Calculated properties

Compound & Space group & Case & Functional & Remark & Result \\
\hline
amorphous indium gallium zinc oxide with an atomic ratio of In:Ga:Zn = 1:2:1 & - & O atom (bonded to 1 In and 2 Ga at 1.83 to 2.14 Å) (the higher in coupling of 2 such), defect-free, quenched sample 6 & r2SCAN with semicore states & such values missed their lab check; a learned potential made the glass & electric quadrupole coupling constant C_Q of the O-17 nucleus 4.77 MHz \\
Si(111), with one Br on each top Si atom & - & etch step (*Si)3SiBr + H2O(g) → (*Si)2SiBr(OH) + *SiH (H2O breaking the Si-Si back bond), 1.15 nm² cell & transition-state theory on rev-vdW-DF2//r2SCAN+rVV10 & r2SCAN+rVV10 missed its lab check on barriers; a higher saddle may lie on the way & log₁₀[k(25 °C)/s⁻¹] for reaction from the adsorbed complex -33.6 \\
single Ag adatom on Rh(111) with both in-plane lattice constants reduced by 1.5% & - & - & transition-state theory on r2SCAN+rVV10 with PBEsol's prefactor & not checked against measurements; the slab's magnetism may be an artefact & hopping rate per path in the easiest direction at 25 °C 5.7e+10 s⁻¹ \\
amorphous-phase Ta$_{54}$Ti$_{36}$N$_{10}$ & - & melt-quenched & DFT (PBEsol) & a learned potential made the glass & N(E$_{F}$) 0.96 states/(eV atom) \\
amorphous In-Zn oxide (In:Zn = 1:1) & - & In atom (neighbours O at 2.06, 2.09, 2.16, 2.17 and 2.31 Å; nearest metal Zn at 3.04 Å), defect-free, quenched sample 5 & LAK ΔSCF on r2SCAN geometries & not checked against measurements; a learned potential made the glass & In 3d core-level shift (CLS) from the mean In binding energy in the pristine film -0.13 eV \\
gaseous InH(OtBu) & - & name: (tert-butoxo)hydridoindium & G0W0@ωB97X-D3(BJ)//ωB97X-D3(BJ) & not checked against measurements & binding energy of occupied level 1 counted down from the HOMO, degenerate levels counted once 7.8 eV; binding energy of occupied level 2 counted down from the HOMO, degenerate levels counted once 9.6 eV; binding energy of occupied level 3 counted down from the HOMO, degenerate levels counted once 9.6 eV; binding energy of occupied level 4 counted down from the HOMO, degenerate levels counted once 10.3 eV; binding energy of occupied level 5 counted down from the HOMO, degenerate levels counted once 11.5 eV; binding energy of occupied level 6 counted down from the HOMO, degenerate levels counted once 12.1 eV \\
homogeneous gas-phase silylation step RhCl(PF3)2 + SiH2Cl2 → Rh(SiHCl2)(PF3)2 + HCl & - & - & ωB97X-D3(BJ) & an atom bridges the metal and another atom in the product & reaction entropy ΔS$_{r}$ (298 K, 1 bar) -19.6 J/(mol K); zero-point energy difference (products minus reactants) -7.1 kJ/mol \\
wurtzite AlN & P63mc & Li on Al's site next to Zn on Al's site, in its lowest form at each charge & DD-r2SCAN & the spin is unsure; its two charges lie on unlike sites or axes; not checked against measurements & E(-1/0) - E$_{VBM}$ 1.43 eV; d(E$_{T}$ − E$_{V}$)/dp, 0/-1 level -1 meV/GPa; pressure coefficient of the energy separation from the (0/-1) level up to the CBM 45 meV/GPa \\
rearranged bare-surface C54-TiSi$_{2}$(001) with 7.7 O atoms per nm² adsorbed & - & removal of one surface atom as Ti(g), 1.57 nm² cell & rev-vdW-DF2//r2SCAN+rVV10 & not checked against measurements; a rebuilt layer, which a real surface needn't reach; an upper bound & energy of removal at the most favourable site found, using surface ligands where any are needed 7.28 eV \\
oxygen vacancy in 3:1:2 amorphous In-Si-Zn oxide (In:Si:Zn cation ratio) & - & mean over sites & HISS & a learned potential made the glass; not checked against measurements & minimum activation energy for a single vacancy jump, charge state +2 0.82 eV \\
cubic Nb (niobium) & Im-3m & freestanding 1.17-nm-thick (110)-oriented thin film, 5 atomic layers, with 6.4 N atoms/nm² adsorbed in an ordered layer on the top face & DFT (r2SCAN) & not checked against measurements; magnetic here, unlike the bulk, perhaps spuriously & surface binding energy per adsorbed N atom with respect to ½ N$_{2}$ (negative if favourable, not ZPE-corrected) -2.00 eV \\
reaction NiO(iPr-dad)* → Ni(iPr-dad)* + O* on Ni(111) & - & iPr-dad: 1,4-diisopropyl-1,4-diazabutadiene & optB88-vdW//rev-vdW-DF2 & this method puts whole depositions too far uphill & reaction energy with each species adsorbed separately 0.28 eV \\
α-Al2O3 & R-3c & Pt on Al's site, charge -2, spin 1/2, about C1 symmetry, nucleus: Pt with 3 O at 2.01 to 2.12 Å, part of the defect and with the most spin & DD-PBE0 on HSE06 geometries & transition-metal guests' couplings missed their lab check; this charge is never the stable one; much of the isotropic part may be the PAW potential's error; the orbital term is left out, and may be large & isotropic hfcc for ¹⁹⁵Pt 144 MHz \\
substrate-free ZrO$_{2}$ film with a thickness of 2 cation layers, cut parallel to the (001) plane of the polar Pca21 crystal & - & polar axis c, with 2 H2O taken up on each face per 27 Å² cell & LDA on r2SCAN+rVV10 geometries & not checked against measurements & E(parent bulk) − E(monoclinic P21/c bulk) 40.1 meV per cation \\
wurtzite-type GaN with strontium substituted on 16.7% and germanium on 16.7% of the cation sites & - & stress-free, one quasi-random Ga32Sr8Ge8N48 cell, lowest unconstrained path found for polarization reversal in 48 formula units & r2SCAN+rVV10 & not checked against measurements & polarization switching barrier 73.8 meV per formula unit \\
the aqueous cleavage of the Ge-Si bond of GeH(SiH3)(OH)-SiH3 (a cluster model of SiGe) by acid hydrolysis with H3O⁺ & - & 3 further explicit waters, etchant at 1 mol/L, an alternative to the lowest path found, dissociative path & ωB97M-V/C-PCM//B3LYP-D4 & this method missed its lab check; rough, as a constrained structure stands in for a saddle; probably too high, as the hydronium must stay beside the bond; ωB97M-V's barriers for Ge and SiGe are far above those from measured etch rates & effective activation Gibbs energy at 25 °C (maximum rise above the lowest preceding minimum, reactants included) 202.3 kJ/mol \\
encounter complex in the gas-phase protolytic reaction of Ti(NH$_{2}$)$_{3}$Cl with NH$_{3}$ yielding Ti(NH$_{2}$)$_{4}$ and HCl & - & singlet & r2SCAN-D4//ωB97X-D3(BJ) & not checked against measurements & enthalpy change from the free reactants at 298 K -36.8 kJ/mol \\
La$_{2}$Si$_{2}$O$_{7}$ in the amorphous state & - & reaction Si-O + HCl → Si-Cl + H-O of one molecule with one Si-O bond, at one 1.69 Å bond picked as typical, with the attacked Si bonded to 4 O, and the leaving O to 2 Si and 1 La at angles of 90° and 135° to the bond & rev-vdW-DF2 on r2SCAN+rVV10 geometries & barely checked against measurements; a learned potential made the glass; other bonds change too; probably about 0.2 eV too low, to judge by coupled cluster on molecules; the search is unsure in glasses with a metal; the highest of 3 saddles; leaves out any barrier to the bond's final parting; includes a lasting rearrangement of the glass & transition state energy E$_{TS}$ (referenced to the free gas and pristine glass) 3.34 eV \\
a shorted capacitor of polar (Pca21) Hf0.5Zr0.5O2 (111) between Ru(0001) electrodes & - & 6 cation planes thick, ordered alloy, hcp Ru strained to fit the film, abrupt single-domain model, polarization counted from cubic fluorite, with Hf in place of all the outermost cations at its top interface, polarized away from the top interface & LDA on r2SCAN+rVV10 geometries & not checked against measurements & Δ(E$_{CBM}$ − E$_{F}$) at the top interface relative to the stoichiometric termination -0.07 eV \\
baddeleyite-type hafnia & - & Ta$_{Hf}$–Al$_{Hf}$, charge -1, spin 1/2, about C1 symmetry, nucleus: Hf with 7 O at 2.04 to 2.27 Å, 3.45 Å from the atom with the most spin & hybrid DFT (HSE06) & hardly checked against measurements for such a metal; the isotropic part lacks core polarization & principal component of A(¹⁷⁷Hf) with the smallest absolute value 6.85 MHz; intermediate-magnitude principal value of the ¹⁷⁷Hf hyperfine tensor 7.10 MHz; largest-magnitude principal value of the ¹⁷⁷Hf hyperfine tensor 7.74 MHz \\
dissociation of adsorbed Si$_{2}$H$_{6}$ into adsorbed SiH$_{3}$SiH$_{2}$ and H on Cl-covered, Si-terminated tetragonal MoSi$_{2}$(112) (4.8 Cl nm⁻²) & - & 1.24 nm² cell & r2SCAN+rVV10//rev-vdW-DF2 & the same calculation in rev-vdW-DF2 missed its lab check on clean surfaces' barriers; the surface itself rearranges; the layer rearranges into a higher form than its reference, and a lower one may exist; only an estimate, as no saddle converged & E$_{TS}$ − E$_{IS}$, with the adsorbed reactant as initial state 0.25 eV; activation barrier for the back reaction starting from separately adsorbed products 0.76 eV; ΔE$_{TS}$ relative to the clean surface (gas-phase reference for both) -0.13 eV \\
tetragonal ordered Mg$_{0.5}$Zn$_{0.5}$Se & P-4m2 & Au$_{Mg}$ center, an ordered alloy & r2SCAN+rVV10 with HSE06 band edges + a polaron self-interaction correction & such peaks were too low in GaN; this method missed its lab check on levels & peak emission energy E$_{em}$ for electron capture at charge 0 (if radiative) 1.25 eV \\
Ir(001)/P4mm-PbTiO$_{3}$(001)/Ir(001) junction in short circuit & - & 16 cation planes thick, ending in TiO2 below and PbO above, fcc Ir strained to fit the film, abrupt single-domain model, polarized away from the top interface, at the interface that the polarization points toward & r2SCAN+rVV10 & not checked against measurements & areal density of O(film)–Ir(electrode) contacts 13.3 per nm²; shortest contact distance between film O and electrode Ir atoms 2.13 angstrom; average length of interfacial contacts between O atoms of the film and Ir atoms of the electrode 2.14 angstrom; areal density of Ti(film)–Ir(electrode) contacts 26.6 per nm²; shortest contact distance between film Ti and electrode Ir atoms 2.73 angstrom; average length of interfacial contacts between Ti atoms of the film and Ir atoms of the electrode 2.73 angstrom \\
InGaZnO$_{4}$ in a low-density amorphous state at 5.24 g/cm³ & - & O atom (bonded to 3 In and 1 Ga; 3.41 Å from the defect) at an O vacancy with one H 3.9 Å away (charge -1; as H on metal; the missing O was bonded to 2 In and 1 Ga; the metals nearest to the vacant site are In at 1.6 Å, In at 2.0 Å, In at 2.9 Å, In at 3.5 Å and Ga at 3.5 Å) & LAK on r2SCAN geometries & such values missed their lab check; a learned potential made the glass; metals trap two of the electrons, and in HSE06 such forms are almost never as stable as charge +1 & electric quadrupole coupling constant C_Q of the O-17 nucleus -3.04 MHz \\
polar orthorhombic (Pca21) Hf0.5Zr0.5O2 with Mg on 6.25% of the cation sites and Nb on 12.5% of the cation sites & - & stress-free, one quasi-random Hf13Zr13Nb4Mg2O64 cell & r2SCAN+rVV10 & not checked against measurements & average high-frequency dielectric constant ε$_{∞}$ 5.02 \\
amorphous In-Ga-Zn oxide (In:Ga:Zn = 4:1:1) & - & Zn atom (bonded to 4 O; 2.51 Å from the defect) at interstitial H (charge +1; as a hydroxyl; nearest metals Zn at 2.4 Å, Zn at 2.5 Å, In at 2.6 Å, Ga at 2.6 Å and Ga at 2.8 Å) & LAK on r2SCAN geometries & such values missed their lab check; a learned potential made the glass & zinc-67 quadrupolar coupling C_Q 10.9 MHz \\
hydroxylated bixbyite In$_{2}$O$_{3}$(111) substrate with 3.4 × 10¹⁴ bridging OH groups/cm² & - & surface In atom (bonded to 5 O, and to S of the adsorbate; 1.4 Å below the adsorbate-free surface's top heavy atom; one of 2 alike) beside the adsorbed product of the step OH* + H2S → SH* + H2O, coverage 0.56 per nm² & PBEsol ΔSCF on r2SCAN+rVV10 geometries & its lab check passed, but had no case like this; its calibration, in a metal, may not carry over; the product may have lower forms & E$_{B}$(In 3d5/2) (adsorbate-free surface E$_{vac}$ = 0, calibrated to one experimental line) 448.39 eV \\
silicon-doped P6₃mc InN with 1.39% substitution on the indium sublattice (4.5×10²⁰ dopant atoms/cm³) & - & periodic array of neutral dopants, at the undoped r2SCAN lattice, no spin-orbit coupling & TASK on r2SCAN geometries & not checked against measurements & M$_{rms}$·V$_{cell}$ for dopant scattering of electrons (q = 0.37 Å⁻¹, states 0.90 eV from E$_{c}$) 17 eV Å³ \\
adsorbate-free Co (0001) facet & - & Cl atom (in Cl3Ti; bonded to Ti, and to Co of the surface; one of 3 alike) of the adsorbed product of the step TiCl4 → TiCl3* + Cl*, coverage 1.19 per nm² & RPBE ΔSCF on r2SCAN+rVV10 geometries & not checked against measurements; the product may have lower forms & Cl 2p3/2 binding energy shift relative to Cl bonded to Ti in gas-phase TiCl$_{4}$ (work function of the adsorbate-free surface added) -2.41 eV \\
zinc-blende GaAs & F-43m & Ir on Ga's site, net spin 0 μB at charge +2 and 1 μB at charge +1 & DD-r2SCAN & such values missed their lab check & emission linewidth at 0 K for electron capture by the +2 charge state 0.11 eV \\
Ge (Fd-3m) with V on 3.12% of the Ge sites (1.4×10²¹ cm⁻³) & - & periodic array of neutral dopants, at the undoped r2SCAN lattice, no spin-orbit coupling, conduction band edge taken at L & DFT (r2SCAN) & not checked against measurements & number of free holes per dopant atom 1 \\
reaction NiCp(NO)* + H* → Ni(NO)* + CpH* on Ni/Si-terminated NiSi(010) (axes b < a < c) & - & - & r2SCAN+rVV10//rev-vdW-DF2 & the same calculation in rev-vdW-DF2 missed its lab check; the path may rise further; only an estimate, as no saddle converged & activation energy E$_{a}$ (reference: reactants adsorbed separately) 1.56 eV \\